First-principles data

cubic BaGeSi (space group P2$_1$3, No. 198) / GGA-PBEsol / enthalpy of mixing ΔH$_{mix}$ from the P4332 end members BaSi$_2$ and BaGe$_2$: 14.90 meV per atom